DFT results

orthorhombic Sr2CdO3 (Imm2), neutral Cd-site vacancy (V(Cd)), supercell of 30 atoms; DFT (PBEsol); computed largest energy gap near the Fermi level 1.881 eV; computed energy gap between occupied and unoccupied states 0.000 eV
BaAgTeF (P4/nmm); DD-RSH-CAM; computed largest energy gap near the Fermi level 2.998 eV; computed energy gap between occupied and unoccupied states 2.998 eV